Computed values

At the RPA@r2SCAN level, TiAuAl2 (P4/mmm) shows a ΔEf of -0.50 eV per atom. According to SCAN+rVV10, CsRb2InCl4 (P2/m) has a ΔEf of -1.92 eV per atom. At the SCAN level, AlBiSe (P21/m) (remark: doubtful: it includes the strain energy of another functional's geometry) shows a ΔEf of -0.47 eV per atom. When LuIr (Pm-3m) is measured, the formation enthalpy is -171 kJ/mol (298 K, high temperature calorimetry). According to PET-OMat-S (machine-learned potential), LuIr (P6_3/mmc) has a ΔEf of -0.79 eV per atom.